DFT results

A sheet of Sn2SeTe (-2.4% biaxial strain in its plane) was studied in HSE06, where its calculated Eg (direct) equals 0.649 eV, its strain energy per atom equals 10.92 meV per atom and its average in-plane stress (tensile positive) equals -3.162 N/m. CsAlS₂ (space group C2/c, monoclinic) (-2.25% [010] uniaxial strain) was studied in HLE17, where its calculated bandgap energy equals 4.7 eV. Within r²SCAN+D4, C10H24P2O4 (space group C2/m) is found to have an electron effective mass m* of 1.96 m₀. A freestanding sheet of MoSeTe was studied in WC (remark: doubtful), where its electron affinity (EA) equals 3.5 eV. Within M11, In₃Ga₂BSb₆ (space group P3m1, trigonal) (remark: doubtful) is found to have a calculated Eg (direct) of 2.631 eV. Within PBEsol, NiAgIr₃ (space group Cm, monoclinic) is found to have a mean atomic volume of 14 Å³ per atom. AuGaS2 (space group I-42d) (on the lattice of AgGaS2) was studied in r2SCAN, where its onset energy of strong light absorption (abs. coeff. 10/μm) equals 2.139 eV, its reflectance (589 nm) equals 28.23 %, its 589 nm refractive index equals 3.200, its optical constant k at λ = 589 nm equals 0.439, its 193 nm refractive index equals 2.452 and its optical constant k at λ = 193 nm equals 1.679. Within r2SCAN, PbH3Br (space group Cmc21) is found to have a reciprocal of the direction-averaged inverse hole effective mass of 1.299 m₀. ScMnGe (space group P4/nmm, tetragonal) was studied in HSE06, where its calculated bandgap energy equals 0.0 eV. Within rVV10, ZrTaSe₂Te₂ (space group P3̄m1, trigonal) (external pressure of 1.5 GPa) is found to have a mean atomic volume of 26 Å³ per atom. MnGaGe (space group P4/nmm) (+1.2% biaxial strain in the (001) plane) was studied in rSCAN, where its density of states N(E) averaged over approximately EF ± 0.2 eV equals 0.525 states/eV per atom, its spin polarization ratio near the Fermi energy equals -6.19 % and its maximum atom-resolved spin moment equals 2.981 Bohr magnetons. In experiments on unstrained MnGaGe (Cu2Sb type, P4/nmm), the ordered moment is 1.66 μB (for Mn, M(I) site). SrMg₂Au₂Sn₂ (space group R3̄m, rhombohedral) was studied in rSCAN, where its calculated bandgap energy equals 0.0 eV.